Computed values

[PET-MAD-S 1.6 (machine-learned potential)] AlPbP (space group P3m1): formation energy = -0.3 eV/atom
[vdW-DF3-opt1] CsHgBiF6 (space group P3): formation energy = -2.3 eV/atom
[DFT (LDA)] HgMg3STe3 (space group P3m1): formation energy = -0.8 eV/atom
[PET-OMat-S (machine-learned potential)] monoclinic ordered Hf1.5Zr0.5N2Se (space group Cm, no. 8): formation energy = -1.7 eV/atom
[DFT-r2SCAN] monoclinic LaScIn2N4 (space group C2/m, no. 12): formation energy = -0.8 eV/atom
[DFT-HSE06] orthorhombic TaWRu (space group Amm2, no. 38): formation energy = -0.1 eV/atom
[SevenNet-0 (machine-learned potential)] hexagonal SrPt3Ag2 (space group P6/mmm, no. 191): formation energy = -0.4 eV/atom
[MACE-MPA-0 (machine-learned potential)] monoclinic Pd4CuAuSn4 (space group C2/m, no. 12): formation energy = -0.4 eV/atom
[DFT-HSE06] orthorhombic TiCuAl4 (space group Amm2, no. 38) (remark: doubtful: it includes the strain energy of another functional's geometry): formation energy = -0.3 eV/atom
[BEEF-vdW] trigonal Ta2Nb3VC3 (space group P3m1, no. 156): formation energy = -0.5 eV/atom
[mBEEF] orthorhombic Hf3TaNi2 (space group Fmm2, no. 42) (remark: doubtful: it includes the strain energy of another functional's geometry): formation energy = -0.3 eV/atom
[PET-OMat-S (machine-learned potential)] rhombohedral ordered GaTe0.5S0.5 (space group R3m, no. 160): formation energy = -0.2 eV/atom
[DFT-HSE06] monoclinic PbSbO2Br (space group P21/m, no. 11): formation energy = -1.2 eV/atom
[DFT-PBEsol] orthorhombic Zn2ZrO4 (space group Pbam, no. 55): formation energy = -2.2 eV/atom
[MACE-MPA-0 (machine-learned potential)] BaSr2Cu6Ga3 (space group C2/m): formation energy = -0.2 eV/atom
[N12] ScAu2Al (space group Fm-3m): formation energy = -0.6 eV/atom